* gas-phase dissociative electron attachment e⁻ + Ti(NEtMe)4 → Ti(NEtMe)3⁻ + NEtMe: r2SCAN-D4//ωB97X-D3(BJ) (remark: not checked against measurements) thermochemical reaction threshold ΔE(0 K) 3.15 eV
* clean a-InGaZnO4 slab, N atom (bonded to 2 C and Ta; one of 3 alike) of intact adsorbed Ta(NMe2)5, coverage 0.86 per nm²: PBEsol ΔSCF on r2SCAN+rVV10 geometries (remark: not checked against measurements; one small patch, and a learned potential made the glass; partly dissociated, with a bond stretched by over 18%; at best metastable, as a reacted form is lower; a bond of the surface opens) core-level N 1s binding-energy shift (relative to N bonded to 2 C and Ta in gaseous Ta(NMe2)5, 1.45, 1.45 and 2.04 Å from its heavy neighbours) 0.64 eV
* surface dissociation step CH3C* + * → CH2C* + H* on Co/Si-terminated CoSi(100): harmonic transition-state theory on optB88-vdW//rev-vdW-DF2 (remark: the same calculation in rev-vdW-DF2 missed its lab check on barriers) log10 of the rate constant of the forward reaction in s⁻¹ at 200 °C 5.4, log10 of the rate constant of the forward reaction in s⁻¹ at 300 °C 6.6, log10 of the rate constant of the forward reaction in s⁻¹ at 400 °C 7.5, log10 of the reverse rate coefficient in s⁻¹ per surface site at 300 °C, for unit coverages of the reacting species 9.7
* an N dangling bond (backed by two Si and one Ga) near the interface of Si3N4 on the polar faces of Al0.25Ga0.75N, 1.1 Å into the amorphous Si3N4 from interface 1, the metal face, (0001), of Al0.25Ga0.75N against Si3N4, total charge 0, reaction: N-H + H′2 → N-H′ + HH′: HSE (remark: one path at one site in one model; an end point may not be fully relaxed; more than one step, with one saddle converged; not checked against measurements) transition-state energy relative to the isolated neutral passivated site and gas-phase H2 3.63 eV
* lanthanum iridium germanide (LaIr2Ge2) [P4/nmm], r2SCAN structure: r2SCAN+SOC (ρ₀λ)_a, constant mean free path 12.8 ×10⁻¹⁶ Ω m², ρ₀λ product along c (constant mean free path approximation) 57.0 ×10⁻¹⁶ Ω m², resistivity scaling figure of merit ρλ (constant-λ approximation, from orientation-averaged σ) 17.2 ×10⁻¹⁶ Ω m²
* SiF4 + SiCl2 → SiCl2FSiF3 (insertion, gas phase): transition-state theory with Eckart tunneling on PBE0-D3(BJ)//ωB97X-D3(BJ) (remark: the same calculation in ωB97M-V missed its lab check on rates; may be far slower at low pressure) log10 k at 100 °C (high-pressure limit, k in cm³ molecule⁻¹ s⁻¹) -23.0, log10 k at 200 °C (high-pressure limit, k in cm³ molecule⁻¹ s⁻¹) -21.1, log10 k at 300 °C (high-pressure limit, k in cm³ molecule⁻¹ s⁻¹) -19.9, log10 k at 400 °C (high-pressure limit, k in cm³ molecule⁻¹ s⁻¹) -19.0
* gaseous TaH5, name: tantalum pentahydride: ωB97M-V without VV10//ωB97X-D3(BJ) permanent dipole moment 1.78 D
* 5-atom iridium cluster supported on monolayer PtSe2 in the 1T phase: r2SCAN+rVV10 (remark: this method missed its lab check; reactions weren't searched for, so a lower one may exist) relative energy of the surface-bond-cleaving geometry versus the lowest-lying intact geometry -1.97 eV
* 8-formula-unit perovskite CaTiO3 cell containing 1 Al and 1 Nb in place of Ti atoms, lowest arrangement found, stress-free, space group P-1, pseudocubic axes a ≤ b ≤ c, single domain at 0 K and fixed strain: GGA-PBEsol (remark: the same calculation in r2SCAN+rVV10 missed its lab check; a very soft mode makes the permittivity uncertain along one axis; functionals disagree over twofold along one direction; r2SCAN+rVV10 overestimates undoped CaTiO3's permittivity) directionally averaged static relative permittivity ε_r 327, a-axis static dielectric constant 252, ε_b(0) 327, total (ionic + electronic) dielectric constant in the c direction 402
* amorphous In-Ga-Zn-O (In:Ga:Zn = 4:2:3), In atom (with a share of the trapped electrons; neighbours O at 2.11, 2.12, 2.17 and 2.20 Å; nearest metal Zn at 2.60 Å; 2.17 Å from the defect) at an O vacancy holding one H (charge -1; as H on metal; the missing O was bonded to 1 In, 1 Ga and 2 Zn; nearest metals Zn at 1.6 Å, In at 2.0 Å, In at 2.2 Å, Zn at 2.3 Å and Ga at 3.0 Å): r²SCAN (remark: a learned potential made the glass; it may ionize in a larger cell; metals trap two of the electrons, and in HSE06 such forms are almost never as stable as charge +1) defect-induced increase in the s-electron population of the atom's sphere 0.07
* WSi2 [I4/mmm], W vacancy: LAK + defect scattering theory (remark: not checked against measurements; only the initial slope, as a whole at.% may add far less) Tr(Δρ_0)/(3c) (c → 0) 65.4 μΩ cm per at.%
* (-111) facet of monoclinic HfO2 hydroxylated to 2.3 terminal and 2.3 bridging OH sites per nm², band of the O-H stretch of hydrogen-bonded OH bonded to two Hf (3 modes per cell) at the reacting site before the step O-H* + HfI4 → O-HfI3* + HI, 1.3 nm² cell: r2SCAN+rVV10 (remark: such values missed their lab check in r2SCAN+rVV10) mean harmonic wavenumber weighted by IR intensity 3109 1/cm, harmonic wavenumber ν̃ of the deuterated analogue (D instead of H) 2268 1/cm
* adsorbed Ir cluster of size n = 6 on an isolated MoS2 monolayer with a 1/16 fraction of S vacancies in its top S plane, lowest form found, unreacted with the surface: GGA-PBEsol (remark: the same calculation in r2SCAN+rVV10 missed its lab check; each separated part has a vacancy of its own) binding energy per atom relative to isolated adatoms (positive = bound) -0.02 eV, reaction energy for dissociation into adsorbed fragments of 4 and 2 atoms -0.55 eV, reaction energy for dissociation into adsorbed fragments of 3 and 3 atoms -0.65 eV
* the gas-phase reaction InH2Et → InH + C2H6: ωB97M-V//PBE0-D3(BJ) (remark: not checked against measurements) reaction enthalpy at 298 K -25.7 kJ mol⁻¹, reaction Gibbs free energy at 298 K and 1 bar -59 kJ mol⁻¹, reaction Gibbs free energy at 500 K and 1 bar -81 kJ mol⁻¹, reaction Gibbs free energy at 700 K and 1 bar -102 kJ mol⁻¹
* the reaction Al(CH3CH(CH2)CH3)(Cp)* → Al(Cp)* + CH3CH(CH2)CH3* on Al-terminated θ-CuAl2(001): harmonic transition-state theory on optB88-vdW//rev-vdW-DF2 (remark: the same calculation in rev-vdW-DF2 missed its lab check on barriers; a bond is so stretched that an adsorbate may be little more than its pieces; the path may not begin at the reactant's pose) log10 of the rate constant of the forward reaction in s⁻¹ at 200 °C 9.5, log10 of the rate constant of the forward reaction in s⁻¹ at 300 °C 10.3, log10 of the rate constant of the forward reaction in s⁻¹ at 400 °C 10.8
* clean Si(100)-p(2×2) with buckled dimers, N atom (bonded to 2 C and Zr; one of 2 alike) of intact adsorbed Zr(NMe2)4, coverage 0.85 per nm²: r2SCAN ΔSCF on r2SCAN+rVV10 geometries (remark: its lab check passed, but had no case like this) N 1s binding energy (referenced to the vacuum level of the adsorbate-free surface, calibrated to one measured line) 403.03 eV
* Cu at the Σ5 (210)[001] symmetric tilt grain boundary in fcc Al, one solute atom per 0.89 nm²: r²SCAN (remark: this method missed its lab check) solute binding energy at the most stable site relative to a substitutional site in bulk Al, negative if bound -0.57 eV
* O vacancy occupied by a single H atom in amorphous In-Ga-Zn-O (In:Ga:Zn = 1:3:2), mean over sites: HISS (remark: a learned potential made the glass; not checked against measurements) reaction energy per H atom for vacancy filling by H2 gas (negative if favourable), vacancy charge 0 empty and +1 filled, E_F at the conduction band minimum 0.27 eV, reaction energy per H atom for vacancy filling by H2 gas (negative if favourable), vacancy charge +2 empty and +1 filled, E_F at the conduction band minimum -1.24 eV
* gas-phase reaction Al(CH3CH(CH2)CH3)2(N(CH3)2) → Al(CH3CH(CH2)CH3)2 + N(CH3)2: optB88-vdW//PBE0-D3(BJ) (remark: not checked against measurements) reaction enthalpy at 298 K 376.5 kJ mol⁻¹
* H3PO4-induced Si–O scission in the SiH2(SiH3)-OH cluster model of silicon under aqueous conditions, 3 further explicit waters, etchant at 1 mol/L, associative path: ωB97M-V/SMD//B3LYP-D4 (remark: this method missed its lab check; the change with temperature is unreliable) activation free energy at 80 °C (largest rise from the reactants or any earlier minimum) 62.6 kJ mol⁻¹, log10 of the Eyring rate constant per bond (s⁻¹) at 80 °C and 1 M etchant 3.6, activation free energy at 160 °C (largest rise from the reactants or any earlier minimum) 76.9 kJ mol⁻¹, log10 of the Eyring rate constant per bond (s⁻¹) at 160 °C and 1 M etchant 3.7
* Cl on O's site in amorphous In-Ga-Zn oxide (In:Ga:Zn = 4:1:1), at an O site originally bonded to In at 2.13 Å, In at 2.18 Å, In at 2.26 Å, In at 2.32 Å, Fermi level at the conduction band minimum, against ½Cl2 and ½O2: DD-PBE0 (remark: a learned potential made the glass; not checked against measurements; one site in one model; may include the glass's own relaxation) formation energy in charge state +1 2.24 eV
* Si-Si oxidation in the Si(SiH3)2(OH)-SiH3 silicon cluster model by H2O2(aq), 3 further explicit waters, etchant at 1 mol/L, multistep oxidation: LC-ωPBE-D3(BJ)/SMD//B3LYP-D4 (remark: this method missed its lab check) activation free energy at 25 °C (largest rise from the reactants or any earlier minimum) 119.0 kJ mol⁻¹, log10 of the Eyring rate constant per bond (s⁻¹) at 25 °C and 1 M etchant -8.1
* Zn_Si in ScSi(010) (Sc-terminated, site depth 0.4 Å), axes c < a < b: RPBE on rescaled rev-vdW-DF2 geometries (remark: the same calculation in rev-vdW-DF2 missed its lab check on pure metals) E_f(Zn_Si) with respect to solid Zn and Si 0.72 eV
* Si–N bond cleavage by aqueous H2F3⁻ in the silicon nitride cluster model Si(NH2)3-NHSiH3, 3 further explicit waters, etchant at 1 mol/L, associative path: r2SCAN-D4/SMD//B3LYP-D4 (remark: this method missed its lab check; the change with temperature is unreliable; probably overstates the barrier, as another protonated group would leave first; ωB97M-V's Si-N barriers are far below those from measured etch rates) log10 of the Eyring rate constant per bond (s⁻¹) at 80 °C and 1 M etchant 7.8
* clean α-Al2O3(0001), N atom (in C2H6N; bonded to 2 C, and to Al of the surface) of the adsorbed product of the step SiMe2(NMe2)2 → SiMe2(NMe2)* + NMe2*, coverage 0.73 per nm²: r2SCAN+rVV10 (remark: the product may have lower forms) length of the N–C bond 1.44 angstrom, N–Al bond length to the surface 1.82 angstrom, height h above the top non-H atom of the adsorbate-free slab 2.3 angstrom
* the gas-phase protolysis Ir(C2H4)2Cp + HCOOH → Ir(C2H4)2(HCOO) + CpH: ωB97M-V//ωB97X-D3(BJ) Eckart tunneling coefficient of the highest-lying transition state at 100 °C 4.3, Eckart tunneling coefficient of the highest-lying transition state at 200 °C 2.5, Eckart tunneling coefficient of the highest-lying transition state at 300 °C 1.9, Eckart tunneling coefficient of the highest-lying transition state at 400 °C 1.6
* α-cristobalite SiO2(101) with 4.9 single silanols per nm², etch step (*O)Si(CH3)3 + HF(g) → *OH + SiF(CH3)3(g) (HF breaking the last Si-O back bond), 1.63 nm² cell: r2SCAN+rVV10 Si-F distance at the transition state (a bond that the reaction forms) 2.00 Å, O-H distance at the transition state (a bond that the reaction forms) 1.01 Å, fluorine–hydrogen separation in the transition state for the bond that breaks 1.56 angstrom, silicon–oxygen separation in the transition state for the bond that breaks 1.93 angstrom, lower limit of the transition-state imaginary vibrational frequency 203 1/cm
* H/AlN(0001), reaction NH2(g) + H* → NH3(g) (abstraction by a radical) at a surface Al atom, H on three top atoms in four, 1.00 nm² cell: rev-vdW-DF2//r2SCAN+rVV10 (remark: r2SCAN+rVV10 missed its lab check on barriers; no saddle was found) energetic span δE, max(E_j − E_i) with state j after state i, desorption included 2.43 eV
* CH2C(N)CH2O/Cu(111): rev-vdW-DF2 Bader charge on the adsorbate (net) -1.31 e, ΔΦ upon adsorption (1 adsorbate per 0.9 nm²) -0.50 eV, upper end of the adsorbate's harmonic vibrational spectrum 3080 1/cm
* Cl_i in a-In-Ga-O (In:Ga = 1:5), at a site where it rests at charge -1 as a chloride ion, with Cl bonded to Ga at 2.38 Å, Ga at 2.56 Å, Fermi level at the conduction band minimum, against ½Cl2: HSE06 (relaxed in HSE06) (remark: a learned potential made the glass; not checked against measurements; one site in one model; includes a lasting rearrangement of the glass) formation energy in charge state -1 -0.78 eV
* thermal CoSi2 ALD on Si-terminated CoSi2(111) with the amidinate precursor Co(Me-amd)2 followed in turn by the co-reactants Si2Cl6 and H2, doses: 10 Pa for 2 s then 100 Pa for 10 s then 100 Pa for 10 s, with 5 s purges, Me-amd: N,N'-dimethylacetamidinate: a mean-field microkinetic model on optB88-vdW//rev-vdW-DF2 (worse than guessing on published processes) (remark: this model missed its lab check; growth from the precursor alone may be false; the precursor already loosens a ligand as it lands; the model has no sink for the precursor's carbon, so any that stays limits growth; unlimited, CVD-like growth from an endless supply of gas, off the film's composition, with solid C favoured) net Co atom uptake per ALD cycle at 300 °C 1.8 atoms/nm², net Si atom uptake per ALD cycle at 300 °C 0.22 atoms/nm², net Co atom uptake per ALD cycle at 400 °C 20 atoms/nm², net Si atom uptake per ALD cycle at 400 °C 0.54 atoms/nm²
* C [Fd-3m], substitutional indium dopant, charge +1, 2 unpaired electrons, no free-carrier scattering, 1e20 defects/cm³: PBEsol (partly with r2SCAN force constants) + T-matrix and Boltzmann transport (remark: the same calculation in r2SCAN missed its lab check on dopants that give free carriers; leaves out scattering by the defect's spin or reorientation; rough, as its spin state depends on the k-points) average rate of phonon scattering by defects at 4 THz from bond-stiffness changes alone 2.2 ns⁻¹, average rate of phonon scattering by defects at 6 THz from bond-stiffness changes alone 14 ns⁻¹, average rate of phonon scattering by defects at 8 THz from bond-stiffness changes alone 67 ns⁻¹, average rate of phonon scattering by defects at 12 THz from bond-stiffness changes alone 320 ns⁻¹, average rate of phonon scattering by defects at 16 THz from bond-stiffness changes alone 230 ns⁻¹, average rate of phonon scattering by defects at 24 THz from bond-stiffness changes alone 120 ns⁻¹